First-principles data

isolated Cu adatom at an Ru-alloyed close-packed step edge on Cu(100) (Ru in alternate edge sites) by transition-state theory on r2SCAN+rVV10 with PBEsol's prefactor (remark: this method missed its lab check on barriers; the added element's arrangement is assumed) → rate per path of hopping along the step's foot (25 °C) 2e+07 s⁻¹, rate per path of hopping along the step's foot (100 °C) 2.3e+08 s⁻¹, rate per path of hopping along the step's foot (250 °C) 3.7e+09 s⁻¹, rate per path of hopping along the step's foot (400 °C) 1.7e+10 s⁻¹